With PBEsol, we obtain for Ga$_{2}$NAs (R3m, rhombohedral) a density of states within about 0.2 eV of the Fermi level of 0.181 states/eV per atom and a mean Fermi velocity of 4.781 10⁵ m/s. Calculations on HfZrPb$_{2}$O$_{6}$ (R3m, rhombohedral) with GW (G0W0 from PBE) yield a calculated smallest direct gap of 3.727 eV.